DFT results

formula; space group; system; method; remark; defect formation energy with EF halfway between the VBM and CBM [eV]
CaAl2SiO6; Cc; Al vacancy, site 4a at 0.01 0.41 0.52, in the growth that favours it most; r²SCAN with HSE06 band edges; -; 2.68
β-indium(II) selenide; -; Se-site Cl, in the growth that favours it most; r²SCAN+rVV10 with HSE06 band edges; further charges may be stable; 0.65
alpha-arsenic(III) selenide; -; As-site Ge, site 4e at 0.37 0.2 0.76, in the growth that favours it most; r²SCAN+rVV10 with HSE06 band edges; -; 0.65
Os2Si3 (osmium sesquisilicide); Pbcn; Si-site B, site 8d at 0.18 0.06 0.59, in the growth that favours it most; r²SCAN with HSE06 band edges; -; 1.21
Ag2SnTeS2; Imm2; F on Te's site, in the growth that favours it most; r²SCAN+rVV10 with HSE06 band edges; -; 1.28
Ba2YGaTe5; Cmc21; antisite Y on the Ga sublattice, in the growth that favours it most; r²SCAN+rVV10 with HSE06 band edges; -; 0.45
PtSiSb; Pbca; Si vacancy, in the growth that favours it most; r²SCAN with HSE06 band edges; -; 2.42
BiSb3Se6; P21/m; Se on Bi's site, in the growth that favours it most; r²SCAN+rVV10 with HSE06 band edges; further charges may be stable; 0.44